Simulation summary

crystal  case  theory  remark  result
bilayer of GaSe-type GaInS2 (S-Ga-In-S from the bottom) on PtSe2 in AbC BccB stacking  stacking written from the bottom layer up, anion sites capitalized, lattice mismatch fully accommodated by strain  HSE06 on r2SCAN+rVV10 geometries  not checked against measurements  calculated band gap 2.0 eV
Al0.67Sc0.33N:Zn,O (layered hexagonal, planarity enforced, Zn = 8.33% of cations, O = 8.33% of anions)  0 GPa, Al28Sc16Zn4N44O4 quasirandom supercell, single configuration  LDA  the same calculation in HSE06 missed its lab check  calculated band gap (counting any defect levels) 1.6 eV
bilayer of GaSe-type Ga2SSe (S-Ga-Ga-Se from the bottom) on PtSe2 in AbC AccA stacking  stacking written from the bottom layer up, anion sites capitalized, lattice mismatch fully accommodated by strain  HSE06 on r2SCAN+rVV10 geometries  not checked against measurements  calculated band gap 1.9 eV
wurtzite AlN with Mg on 12.5% of the cation sites and Zr on 12.5% of the cation sites, with the dopants confined to every second basal plane  stress-free, Al36Mg6Zr6N48 cell  HSE06 on r2SCAN+rVV10 geometries  this method missed its lab check  calculated band gap (counting any defect levels) 3.5 eV